DFT results

* free-standing (100) slab of polar orthorhombic (Pca21) ZrO2 with 6 cation layers, polar axis c, 1×2 cell, bare: r2SCAN+rVV10 (remark: not checked against measurements; the k-mesh can miss a band edge) ionization energy averaged over both surfaces 7.57 eV, E_ea averaged over the two sides 3.57 eV, computed VBM–CBM gap (counting any surface states) 4.0 eV
* free-standing (011) slab of polar orthorhombic (Pca21) HfO2 with 8 cation layers, polar axis c, with 3 NH3 taken up on each face per 37 Å² cell: one-shot HSE06 on r2SCAN+rVV10 orbitals and geometries (remark: this method missed its lab check; some molecules are loosely bound and turn easily; sensitive to the arrangement of H; the k-mesh can miss a band edge) bulk-referenced ionization potential of the positively polarized surface 5.45 eV, ionisation energy I from bulk E_v at the surface with negative bound charge 6.62 eV